Simulation summary

| Compound | Space group | System | Theory | Remark | Isotropic hyperfine coupling to arsenic-75 [MHz] | Axial hyperfine interaction parameter b for ⁷⁵As (where A∥ = a + 2b) [MHz] |
|---|---|---|---|---|---|---|
| zincblende gallium monoarsenide | F-43m | pair made of a Si-for-As substitution and a vacancy on the Ga sublattice, charge -1, spin 1/2, about Cs symmetry, nucleus: As with 3 Ga at 2.46 Å, with the most spin | DD-PBE0 on HSE06 geometries | this charge is never the stable one; the isotropic part lacks core polarization | 255 | 168 |